First-principles data

CeYSeS (space group R3m) was studied in r2SCAN, where its volume-normalized absorption cross section of a small nanosphere in water (400–700 nm) equals 44 μm²/μm³ and its volume-normalized absorption cross section of a small nanosphere in water (700–1350 nm) equals 8.2 μm²/μm³.

Ga3Ru2Co (space group P4/mmm, #123) was studied in r2SCAN, where its volume-normalized absorption cross section of a small nanosphere in water (400–700 nm) equals 18 μm²/μm³ and its volume-normalized absorption cross section of a small nanosphere in water (700–1350 nm) equals 8.1 μm²/μm³.

Within r2SCAN, ZrHfSc2N4 (space group P2/m, #10) is found to have a volume-normalized absorption cross section of a small nanosphere in water (400–700 nm) of 43 μm²/μm³ and a volume-normalized absorption cross section of a small nanosphere in water (700–1350 nm) of 3.0 μm²/μm³.

Within r2SCAN+rVV10, Zn2LaSb2 (space group P-3m1, #164) is found to have a volume-normalized absorption cross section of a small nanosphere in water (400–700 nm) of 13 μm²/μm³ and a volume-normalized absorption cross section of a small nanosphere in water (700–1350 nm) of 6.5 μm²/μm³.

BaCu4Al2 (space group I4/mcm) was studied in r2SCAN, where its volume-normalized absorption cross section of a small nanosphere in water (400–700 nm) equals 22 μm²/μm³ and its volume-normalized absorption cross section of a small nanosphere in water (700–1350 nm) equals 6.7 μm²/μm³.

HfYCa2Sb4 (space group P2/m, #10) was studied in r2SCAN+rVV10, where its volume-normalized absorption cross section of a small nanosphere in water (400–700 nm) equals 18 μm²/μm³ and its volume-normalized absorption cross section of a small nanosphere in water (700–1350 nm) equals 7.4 μm²/μm³.

RuNiP (space group P4/nmm, #129) was studied in r2SCAN, where its volume-normalized absorption cross section of a small nanosphere in water (400–700 nm) equals 16 μm²/μm³ and its volume-normalized absorption cross section of a small nanosphere in water (700–1350 nm) equals 5.3 μm²/μm³.

Within r2SCAN, SnV4Nb (space group F-43m, #216) is found to have a volume-normalized absorption cross section of a small nanosphere in water (400–700 nm) of 12 μm²/μm³ and a volume-normalized absorption cross section of a small nanosphere in water (700–1350 nm) of 3.8 μm²/μm³.

Zn4MgSc (space group F-43m, #216) was studied in r2SCAN, where its volume-normalized absorption cross section of a small nanosphere in water (400–700 nm) equals 17 μm²/μm³ and its volume-normalized absorption cross section of a small nanosphere in water (700–1350 nm) equals 3.2 μm²/μm³.

Within r2SCAN, Fe3N (space group C2221, #20) is found to have a volume-normalized absorption cross section of a small nanosphere in water (400–700 nm) of 15 μm²/μm³ and a volume-normalized absorption cross section of a small nanosphere in water (700–1350 nm) of 4.5 μm²/μm³.

cubic Laves phase YbFe2 (space group Fd-3m) was studied in r2SCAN, where its volume-normalized absorption cross section of a small nanosphere in water (400–700 nm) equals 17 μm²/μm³ and its volume-normalized absorption cross section of a small nanosphere in water (700–1350 nm) equals 4.8 μm²/μm³.

Within r2SCAN, Ni5YGe2 (space group Immm, #71) is found to have a volume-normalized absorption cross section of a small nanosphere in water (400–700 nm) of 22 μm²/μm³ and a volume-normalized absorption cross section of a small nanosphere in water (700–1350 nm) of 4.3 μm²/μm³.

Within r2SCAN, Sn4Ir3RhCa2 (space group P-4m2, #115) is found to have a volume-normalized absorption cross section of a small nanosphere in water (400–700 nm) of 24 μm²/μm³ and a volume-normalized absorption cross section of a small nanosphere in water (700–1350 nm) of 5.1 μm²/μm³.

Within r2SCAN, Rh5VMg4 (space group P4/mmm, #123) is found to have a volume-normalized absorption cross section of a small nanosphere in water (400–700 nm) of 17 μm²/μm³ and a volume-normalized absorption cross section of a small nanosphere in water (700–1350 nm) of 5.1 μm²/μm³.

Within r2SCAN, Pt3RhSr2As4 (space group P-4m2, #115) is found to have a volume-normalized absorption cross section of a small nanosphere in water (400–700 nm) of 24 μm²/μm³ and a volume-normalized absorption cross section of a small nanosphere in water (700–1350 nm) of 6.5 μm²/μm³.

Within r2SCAN+rVV10, IrNb2Se6 (space group C2/m, #12) is found to have a volume-normalized absorption cross section of a small nanosphere in water (400–700 nm) of 7.4 μm²/μm³ and a volume-normalized absorption cross section of a small nanosphere in water (700–1350 nm) of 3.3 μm²/μm³.